Compound, Symmetry, Theory, Volume [Å3/atom]
Ca2Ni9O13, Cm, r²SCAN, 10
Bi2WO7, C2, r2SCAN+rVV10, 14
MnSnVO6, "P-31c, No. 163", r2SCAN+U+rVV10, 12
Y3BiO6, P-1, r2SCAN+rVV10, 15